Computed values

monoclinic In4Ga2As3Sb3 (#5); WC (remark: doubtful: it includes the strain energy of another functional's geometry); E_form -0.14 eV per atom